DFT results

* O at the Cu Σ3 (111)[1-10] symmetric tilt GB (fcc), Cu substitutional site, 0.6 Å off the boundary plane, 1 solute/0.66 nm²: r2SCAN (remark: this method missed its lab check; the solute relaxes over 1 Å off that site) E_seg vs. interstitial solute in bulk Cu (E_seg < 0: segregation favored) 0.27 eV
* O at the coincidence interface of Cu(111) with C-terminated 3C-SiC(-1-1-1), substituting on the most compressed Cu site, one solute atom per 0.72 nm², matched at 13:9 surface cells, rotated by 13.9°, SiC strained by -1.4% and -1.4%: r2SCAN (remark: not checked against measurements; an idealized interface, with no sites tried inside the SiC) E_seg vs. interstitial solute in bulk Cu (E_seg < 0: segregation favored) -0.88 eV